Simulation summary

Ti-for-Al substitution at the Σ7 (321)[-111] STGB of CsCl-type RuAl (area per solute atom of 1.00 nm²) was studied in DFT-r2SCAN (remark: not checked against measurements; the host has moments that may be an artifact), where its change in Griffith work of interfacial separation per solute atom (Rice-Wang, negative if embrittling), solute at the energetically preferred site on either fracture surface equals -0.05 eV, its change in the Griffith work of interfacial separation due to the solute (most stable site on either fracture surface) equals -0.01 J m⁻² and its E<sub>seg</sub>^FS (substitutional in bulk RuAl → lowest-energy site on either fracture surface, negative = bound) equals -0.02 eV.
gaseous InCl2(dmae) (name: dichloro(2-dimethylaminoethoxo)indium) was studied in G0W0@ωB97X-D3(BJ)//ωB97X-D3(BJ), where its E<sub>B</sub> of occupied level 1 (numbered from the HOMO, degenerate levels grouped) equals 9.9 eV.
Within r2SCAN ΔSCF on r2SCAN+rVV10 geometries, an N atom (bonded to 3 C; one of 2 alike) of intact adsorbed 1,3-dimethylimidazol-2-ylidene on bare Co(0001) slab (θ = 1.19 nm⁻²) (remark: not checked against measurements) is found to have an initial-state part of the N 1s shift (relative to N bonded to 3 C in gaseous IMe, after adding the adsorbate-free surface's work function) of 2.23 eV.
The band of the rock of CH3 bonded to N (the 4th highest in wavenumber of 4 such; 5 modes per cell) at the reacting site after the step N-H* + Hf(NMe2)4 → N-Hf(NMe2)3* + HNMe2 on a-Si<sub>3</sub>N<sub>4</sub> surface (4.3 NH<sub>2</sub> nm⁻², 4.3 NH nm⁻²) (cell covering 1.2 square nanometres) was studied in r2SCAN+rVV10 (remark: such values missed their lab check in r2SCAN+rVV10; one small patch, and a learned potential made the glass; the product may have lower forms), where its ω<sub>harm</sub> (intensity-weighted mean) equals 1093 1/cm and its harmonic frequency with H replaced by D equals 836 1/cm.
anatase TiO2 (I41/amd) with Ge on 6.25% of the Ti sites (1.8×10²¹ cm⁻³) (periodic array of neutral dopants, at the undoped r2SCAN lattice, no spin-orbit coupling) was studied in TASK on r2SCAN geometries (remark: not checked against measurements), where its change in energy with doping of the lowest level arising from valence band edge splitting equals -0.062 eV, its spectral weight in the lowest-energy level arising from valence band edge splitting equals 35 %, its valence band edge shift due to doping (second split component from the bottom) equals 0.069 eV and its spectral weight of the second-lowest VBM-derived level equals 63 %.
Within r2SCAN with half a core hole, an O atom (neighbours Zn at 2.03 Å (which has 5 O), Zn at 2.06 Å (5 O), In at 2.08 Å (5 O), In at 2.32 Å (5 O)) in a-InGaZnO (In:Ga:Zn = 5:1:3) (quenched structure 6, no defects, broadening of 1 eV, energy axis shifted so the ZnO peak matches experiment) (remark: such values missed their lab check; a learned potential made the glass) is found to have an O K-edge XAS peak position (5th of 5 peaks) of 544.1 eV.
Within DFT-r2SCAN, an O–La defect pair (O<sub>i</sub>–La<sub>Al</sub>) in α-Al<sub>2</sub>O<sub>3</sub> (charge state 0) is found to have a Bader charge on a single O atom at 3.6 Å from the defect centre of -1.67 e and a Bader charge on a single O atom at 4.0 Å from the defect centre of -1.66 e.
MnP-type NiSi with Co substituted on Ni sites at the (011) twin boundary (area per solute atom of 0.66 nm²) was studied in RPBE (remark: not checked against measurements), where its solute segregation energy to the energetically preferred site from a substitutional site in bulk NiSi (negative if bound) equals -0.02 eV.
A W substitutional on Al (WAl) in ordered AlSb<sub>0.75</sub>As<sub>0.25</sub> (P-43m, cubic) (atomically ordered alloy) was studied in DD-RSH-CAM (remark: a charge may not be stable), where its lower limit of the stable charge states equals -1 e.
Within DFT-PBEsol, a kink in the A step (close-packed, with a square microfacet) on the (111) surface of Al (Fm-3m) (unreconstructed, from the vicinal (659) surface with kinks 9.9 Å apart and terraces 9.4 Å wide, for the Al atom with 11 neighbours within 3.41 Å) is found to have an atomic shift from the bulk-truncated position perpendicular to the vicinal plane (positive toward the vacuum) of 0.04 angstrom and an average bond length change relative to bulk of 0.3 %.
Interstitial C in MoP (P-6m2) (most stable site, C next to 3 Mo and 6 P) was studied in DFT-r2SCAN, where its net Bader charge of carbon equals -0.88 e and its Bader atomic volume of carbon equals 8.4 Å3.
Within DFT-r2SCAN, an O atom (bonded to 2 Ga and 1 Zn; 3.87 Å from the defect) at an O vacancy with one H 4.2 Å away (charge -1; as H on metal; the missing O was bonded to 2 In and 2 Ga; the metals nearest to the vacant site are In at 1.6 Å, Zn at 1.8 Å, Ga at 1.9 Å, Ga at 3.1 Å and Ga at 3.6 Å) in amorphous In-Ga-Zn oxide (In:Ga:Zn = 2:3:1) (remark: such values missed their lab check; a learned potential made the glass; it may ionize in a larger cell; metals trap two of the electrons, and in HSE06 such forms are almost never as stable as charge +1) is found to have a ¹⁷O quadrupole coupling constant (C_Q) of 6.24 MHz and an EFG asymmetry parameter η of 0.23.
Within r2SCAN+rVV10 on r2SCAN geometries, interstitially incorporated Zn in amorphous ZrSiO<sub>4</sub> (+2 charge state, Fermi level at the middle of the gap, averaged over supercells using the most stable site in each) (remark: not checked against measurements; a learned potential made the glass) is found to have an E<sub>sol</sub> (ref. bulk Zn) of -0.93 eV and a solution energy referenced to the isolated Zn atom of -2.61 eV.
Within optB86b-vdW, 4-layer MoS<sub>2</sub> with AbA CaC AcA CbC stacking (stacking order: bottom → top, anions: uppercase) (remark: not checked against measurements; this method probably binds layers somewhat too strongly) is found to have a binding energy per pair of adjacent layers of 25.25 meV/Å^2.
A Ga atom (bonded to 5 O; 3.75 Å from the defect) at an O vacancy (charge 0; the missing O was bonded to 4 Zn; nearest metals Zn at 1.4 Å, Zn at 1.4 Å, Zn at 1.7 Å, Zn at 3.1 Å and Zn at 3.4 Å) in amorphous Ga-Zn oxide (Ga:Zn = 1:2) was studied in DFT-r2SCAN (remark: such values missed their lab check; a learned potential made the glass), where its quadrupole interaction constant C_Q of the ⁷¹Ga nucleus equals 21.6 MHz and its EFG asymmetry parameter η equals 0.53.
A freestanding 3.95 nm (110) film of Os1 Si1 (Pm-3m, cubic) (19 atomic layers thick, [1-10] transport direction, T = 300 K) was studied in RPBE on rescaled r2SCAN geometries (remark: not checked against measurements), where its G<sub>ball</sub>/W equals 19.8 G₀/nm, its Sharvin conductance per unit cross section G<sub>Sh</sub>/A equals 0.384 ×10¹⁵ S/m², its conductance per unit cross section relative to bulk in the ballistic limit equals 0.800 and its ratio of electrical conductivity to that of the bulk for a common constant relaxation time equals 0.547.